DFT results

| compound | case | method | remark | intensity-weighted mean harmonic frequency [1/cm] |
|---|---|---|---|---|
| SiO2(101) (α-cristobalite, 4.9 single silanols/nm²) | band of the Si-O stretch of OH bonded to Si (mixed with the motion of the slab's own bonds; the higher in wavenumber of 2 such; 2 modes per cell) at the reacting site after the step O-HfCl3* + H2O → O-HfCl2(OH)* + HCl (earlier: HfCl4 binds at O-H and loses Cl as HCl), A_cell = 1.6 nm² | GGA-PBEsol | such values missed their lab check in r2SCAN+rVV10; the product may have lower forms | 975 |